{"formula": "tetragonal Li2Mn2CoRhSb2", "sg": "P-4m2", "xc": "DFT (r2SCAN)", "density [g/cm³]": 7.55, "cohesive energy [eV/atom]": 3.47, "states at Fermi level [per eV per atom]": 0.29}
{"formula": "Ba2NiPdO5", "sg": "Cmmm", "xc": "r2SCAN+U", "density [g/cm³]": 6.73, "energy above competing phases [meV/atom]": 162, "states at Fermi level [per eV per atom]": 0.31}
{"formula": "monoclinic Mg3HfO5", "sg": "P2/c", "case": "ISPIN = 1", "xc": "DFT (r2SCAN)", "formation energy [eV per atom]": -3.15}
{"formula": "tetragonal MgZn3Se4", "sg": "I-42m", "xc": "AMSET (on r2SCAN's bands)", "mobility of electrons in the cell [cm²/(V s)]": 331.5, "mobility of holes in the cell [cm²/(V s)]": 30.6}
{"formula": "hexagonal YMgPd", "sg": "P-62m", "xc": "PBEsol+DMFT at 600 K with a fixed double counting, paramagnetic", "paramagnet's gap by DMFT [eV]": 0.0, "mass enhancement by DMFT": 1.00, "electronic heat capacity coefficient γ by DMFT, per formula unit [mJ/(mol K²)]": 5.2, "largest instantaneous local moment along one axis by DMFT [μB]": 0.67, "paramagnet's largest lasting local moment along one axis by DMFT [μB]": 0.01}
{"formula": "Ta19Ir18Cu3", "sg": "P4/mmm", "case": "(001) surface", "xc": "DFT (r2SCAN)", "work function [eV]": 4.17}
{"formula": "monoclinic Cs4TiF10", "sg": "C2", "xc": "DFT (r2SCAN)", "calculated band gap [eV]": 1.92}
{"formula": "AlBO3", "sg": "P21/c", "xc": "diffusion Monte Carlo on cohesion (with LDA's fixed nodes, against r2SCAN)", "correction by diffusion Monte Carlo to the cohesive energy [eV per atom]": 0.04}
{"formula": "KLiO2", "sg": "Pmmn", "xc": "DFT (r2SCAN)", "volume [Å³ per atom]": 13.7}
{"formula": "Cr2IrO6", "sg": "P42/mnm", "xc": "DFT (r2SCAN)", "volume [Å³ per atom]": 9.9}
{"formula": "hexagonal MgV2Se3", "sg": "P6_3/mmc", "xc": "r2SCAN+DMFT at 600 K", "share of one kind of magnetic ion in the states at the poorer edge of the gap by DMFT [%]": 86}
{"formula": "Sc2Au3P4", "sg": "R-3m", "xc": "r2SCAN+rVV10", "density [g/cm³]": 7.28, "energy above competing phases [meV/atom]": 252, "cohesive energy [eV/atom]": 4.34, "states at Fermi level [per eV per atom]": 0.19}